Computed values

SiO2 (P6222), +3% biaxial strain in the (11-20) plane
functional: LDA
electron effective mass: 0.53 m_e
experiment: SiO2 (amorphous): electron mass 0.5 m_e (film, tunnelling effective mass, thermally grown thin oxide, Fowler-Nordheim tunnelling)

Mg2ZnO3 (P3m1), +1.6% biaxial strain in the (0001) plane, other dimensions held
functional: LDA
electron effective mass: 0.32 m_e